DFT results

compound & symmetry & case & functional & remark & result \\
\hline
Ag₂Cu₇ & #12 & - & DFT-PBEsol & - & lowest optical phonon at the zone centre (negative if imaginary) 79.36 cm⁻¹ \\
Al6AsSb5 & C2 & (100) surface, 19.3 Å film & mBEEF & - & electron affinity 4.31 eV \\
SnGe₃ & #160 & neutral Sn vacancy (site 2 of 2), 32-atom cell, Ge-rich & r²SCAN+SOC & doubtful: it includes the strain energy of another functional's geometry & formation energy 2.76 eV \\
LaCo2Ga5 & Immm & (100) surface, 6.0 Å film & r²SCAN+rVV10 & - & surface energy 1.58 J/m2 \\
TaMoFe₄ & #216 & neutral Fe antisite on the Ta site, 24-atom cell & TASK & - & density of states within about 0.4 eV of the Fermi level 0.721 states/eV per atom; spin polarisation near the Fermi level 12.15 %; net spin moment of the cell 43.23 μB; largest spin moment on one atom 3.095 μB \\
Nb₅Ru₆Pd(001) surface & #71 & 12.7 Å film & PET-OMat-S (machine-learned potential) & - & surface energy 2.40 J/m2 \\
CoCu₃Al₅ & #5 & Pb substitutional on Al (next to 4 Cu), 1 in 20 & DFT-r2SCAN & doubtful & net spin moment of the cell 6.506 μB \\
Nb₆NiCu(100) surface & #139 & 11.6 Å film & WC & doubtful: it includes the strain energy of another functional's geometry & surface energy 2.45 J/m2 \\
KVCl₆ & #216 & neutral vanadium vacancy, 32-atom cell & DFT-r2SCAN & - & net spin moment of the cell 1 μB; largest spin moment on one atom 0.553 μB \\
AuAg2S2 & I4/mmm & N substituting for S, 1 in 10 & rVV10 & - & substitution energy 3.22 eV \\
Y3Te2S2 & C2/m & - & DFT-r2SCAN & - & formation energy -2.04 eV/atom \\
PtBr₂I₂ & #12 & S substitutional on Br, 1 in 10 & rVV10 & doubtful: the moment doesn't fit the electron count, so bands are partly filled on this k-mesh & calculated gap between filled and empty levels 0.000 eV \\